First-principles data

| crystal | case | method | C_Q(¹¹⁵In) [MHz] | η_EFG | spin-up minus spin-down electron count in the atom's Voronoi cell [electrons] | spin-up minus spin-down s occupation in the atom's PAW sphere [electrons] | atomic p spin population ρ_p (PAW sphere) [electrons] |
|---|---|---|---|---|---|---|---|
| bixbyite In2O3 | N substitutional on O next to a Ga substitutional on In (NO–GaIn), charge +2, spin 1/2, on the In site with 6 O at a mean 2.19 Å, about C1 symmetry, nucleus: In with 5 O at 2.16 to 2.18 Å and 1 N at 2.54 Å, 2.54 Å from the atom with the most spin | hybrid DFT (HSE06) | 168 | 0.69 | -0.002 | -0.002 | -0.002 |